Computed values

isolated Au adatom at the B-type step (triangular microfacet) on Zn(0001); transition-state theory on RPBE with r2SCAN+rVV10's prefactor (remark: the same calculation in r2SCAN+rVV10 missed its lab check on barriers; the adatom is metastable, as it's lower once it enters or rearranges the surface; only a scale, as the barrier is under 3 kT); k_hop,down per path (T = 25 °C) 1.7e+11 s⁻¹; k_hop,down per path (T = 100 °C) 2.5e+11 s⁻¹; k_hop,down per path (T = 250 °C) 4.1e+11 s⁻¹; k_hop,down per path (T = 400 °C) 5.3e+11 s⁻¹
single Pd adatom at a close-packed step of Ta(110); transition-state theory on r2SCAN+rVV10 with PBEsol's prefactor (remark: this method missed its lab check on barriers; the program warned about an electronic state; the slab's magnetism may be an artefact); k_hop,down per path (T = 25 °C) 1.9e-08 s⁻¹; k_hop,down per path (T = 100 °C) 0.00019 s⁻¹; k_hop,down per path (T = 250 °C) 7.0 s⁻¹; k_hop,down per path (T = 400 °C) 2400 s⁻¹
a single Ti adatom at an A step (with a square microfacet) of Hf(0001); transition-state theory on RPBE with PBEsol's prefactor (remark: the same calculation in r2SCAN+rVV10 missed its lab check on barriers; the slab's magnetism may be an artefact); k_hop,down per path (T = 25 °C) 8.3e-11 s⁻¹; k_hop,down per path (T = 100 °C) 2.5e-06 s⁻¹; k_hop,down per path (T = 250 °C) 0.33 s⁻¹; k_hop,down per path (T = 400 °C) 230 s⁻¹
a single Bi adatom at an A step (with a square microfacet) of Pd(111); transition-state theory on PBEsol (remark: the same calculation in r2SCAN+rVV10 missed its lab check on barriers); k_hop,down per path (T = 25 °C) 0.056 s⁻¹; k_hop,down per path (T = 100 °C) 28 s⁻¹; k_hop,down per path (T = 250 °C) 32000 s⁻¹; k_hop,down per path (T = 400 °C) 1.6e+06 s⁻¹
isolated Pd adatom at the A-type step (square microfacet) of Ru(0001); transition-state theory on r2SCAN+rVV10 with PBEsol's prefactor (remark: this method missed its lab check on barriers; the slab's magnetism may be an artefact); k_hop,down per path (T = 25 °C) 3.1 s⁻¹; k_hop,down per path (T = 100 °C) 740 s⁻¹; k_hop,down per path (T = 250 °C) 380000 s⁻¹; k_hop,down per path (T = 400 °C) 1.2e+07 s⁻¹
isolated Al adatom at the A-type step (square microfacet) of Ag(111); transition-state theory on r2SCAN+rVV10 (remark: this method missed its lab check on barriers; the adatom is metastable, as it's lower once it enters or rearranges the surface); k_hop,down per path (T = 25 °C) 980000 s⁻¹; k_hop,down per path (T = 100 °C) 2e+07 s⁻¹; k_hop,down per path (T = 250 °C) 6.2e+08 s⁻¹; k_hop,down per path (T = 400 °C) 4.2e+09 s⁻¹
a single Sb adatom at a close-packed step of Cu(100); transition-state theory on RPBE with r2SCAN+rVV10's prefactor (remark: the same calculation in r2SCAN+rVV10 missed its lab check on barriers); k_hop,down per path (T = 25 °C) 4e-06 s⁻¹; k_hop,down per path (T = 100 °C) 0.015 s⁻¹; k_hop,down per path (T = 250 °C) 180 s⁻¹; k_hop,down per path (T = 400 °C) 33000 s⁻¹
single Hf adatom at a close-packed step of W(110); transition-state theory on PBEsol with r2SCAN+rVV10's prefactor (remark: the same calculation in r2SCAN+rVV10 missed its lab check on barriers); k_hop,down per path (T = 25 °C) 4.2e-18 s⁻¹; k_hop,down per path (T = 100 °C) 3.9e-12 s⁻¹; k_hop,down per path (T = 250 °C) 2.5e-05 s⁻¹; k_hop,down per path (T = 400 °C) 0.15 s⁻¹
isolated Au adatom at the A-type step (square microfacet) of Ir(111); transition-state theory on PBEsol with r2SCAN+rVV10's prefactor (remark: the same calculation in r2SCAN+rVV10 missed its lab check on barriers); k_hop,down per path (T = 25 °C) 2.4e+10 s⁻¹
isolated Ni adatom at the B-type step (triangular microfacet) on Al(111); transition-state theory on RPBE with r2SCAN+rVV10's prefactor (remark: the same calculation in r2SCAN+rVV10 missed its lab check on barriers; the adatom is metastable, as it's lower once it enters or rearranges the surface); k_hop,down per path (T = 25 °C) 500000 s⁻¹; k_hop,down per path (T = 100 °C) 1.2e+07 s⁻¹; k_hop,down per path (T = 250 °C) 4.3e+08 s⁻¹; k_hop,down per path (T = 400 °C) 3.2e+09 s⁻¹
a single Pd adatom at an A step (with a square microfacet) of Re(0001); transition-state theory on RPBE with r2SCAN+rVV10's prefactor (remark: the same calculation in r2SCAN+rVV10 missed its lab check on barriers); k_hop,down per path (T = 25 °C) 150000 s⁻¹; k_hop,down per path (T = 100 °C) 4.4e+06 s⁻¹; k_hop,down per path (T = 250 °C) 2e+08 s⁻¹; k_hop,down per path (T = 400 °C) 1.6e+09 s⁻¹
a single Fe adatom at a close-packed step of Mo(110); transition-state theory on r2SCAN+rVV10 (remark: this method missed its lab check on barriers; the slab's magnetism may be an artefact); k_hop,down per path (T = 25 °C) 5.1e-05 s⁻¹; k_hop,down per path (T = 100 °C) 0.12 s⁻¹; k_hop,down per path (T = 250 °C) 850 s⁻¹; k_hop,down per path (T = 400 °C) 110000 s⁻¹
isolated Nb adatom at the B-type step (triangular microfacet) on Pt(111); transition-state theory on PBEsol (remark: the same calculation in r2SCAN+rVV10 missed its lab check on barriers; the adatom is metastable, as it's lower once it enters or rearranges the surface); k_hop,down per path (T = 25 °C) 0.0045 s⁻¹; k_hop,down per path (T = 100 °C) 4.4 s⁻¹; k_hop,down per path (T = 250 °C) 11000 s⁻¹; k_hop,down per path (T = 400 °C) 880000 s⁻¹
single Bi adatom at a close-packed step of fcc Co(100); transition-state theory on RPBE (remark: the same calculation in r2SCAN+rVV10 missed its lab check on barriers); k_hop,down per path (T = 25 °C) 0.075 s⁻¹; k_hop,down per path (T = 100 °C) 35 s⁻¹; k_hop,down per path (T = 250 °C) 39000 s⁻¹; k_hop,down per path (T = 400 °C) 1.9e+06 s⁻¹
isolated Sn adatom at the A-type step (square microfacet) of Os(0001); transition-state theory on RPBE with r2SCAN+rVV10's prefactor (remark: the same calculation in r2SCAN+rVV10 missed its lab check on barriers; only a scale, as the barrier is under 3 kT); k_hop,down per path (T = 25 °C) 3.8e+11 s⁻¹; k_hop,down per path (T = 100 °C) 4.7e+11 s⁻¹; k_hop,down per path (T = 250 °C) 5.9e+11 s⁻¹; k_hop,down per path (T = 400 °C) 6.8e+11 s⁻¹
single Cr adatom at a close-packed step of Rh(100); transition-state theory on PBEsol (remark: the same calculation in r2SCAN+rVV10 missed its lab check on barriers; functionals disagree on its spin); k_hop,down per path (T = 25 °C) 5.5e-08 s⁻¹; k_hop,down per path (T = 100 °C) 0.00055 s⁻¹; k_hop,down per path (T = 250 °C) 20 s⁻¹; k_hop,down per path (T = 400 °C) 6700 s⁻¹